Calculated properties

We ran VASP (PBEsol with hybrid band edges) on Na/F co-doped Cu2O (Na: 10^18.5 cm⁻³, F: 10^18.5 cm⁻³, growth temperature: 900 °C, anion share: 1) and found that its acceptor binding energy is 0.145 eV.